Crystal, Symmetry, Case, expt., Functional, Remark, Result
InGa3BAs5, "R3m, no. 160", -, -, HSE03, -, V/N 22 Å³/atom
AgTlSe2 (silver thallium selenide), "R-3m, no. 166", -, -, MACE-MPA-0 (machine-learned potential), -, B_0 55 GPa
intermetallic LaLiBi2, "P4/nmm, no. 129", -, -, vdW-DF-cx, doubtful: it includes the strain energy of another functional's geometry, formation energy -0.8 eV/atom
rosiaite-type calcium metaantimonate, -, (0001)-plane biaxial strain: -1.5%, "unstrained CaSb2O6 (layered structure, P-31m): band gap 3.6 eV", rev-vdW-DF2, -, calculated band gap E_g 3.0 eV
orthorhombic perovskite strontium zirconium trioxide, "Pnma, no. 62", (001)-plane biaxial strain: +2%, -, DFT-r2SCAN, -, lowest zone-center optical phonon frequency (negative if imaginary) 91.94 cm^-1; direction-averaged optical dielectric constant 4.249; n_∞ (orientational average) 2.061
Te5Se, "P1, no. 1", -, -, PET-OMAD-S (machine-learned potential), -, V/N 30 Å³/atom
RhNiAs, F-43m, -, -, vdW-DF2, -, electronic DOS in a window of about ±0.2 eV centered on the Fermi energy 0.625 states/eV per atom; average v_F 4.069 10⁵ m/s
TaInS2 (tantalum indium sulfide), "P-6m2, no. 187", uniaxial strain ε = +1.2% along [0001], -, DFT-r2SCAN, -, V/N 21 Å³/atom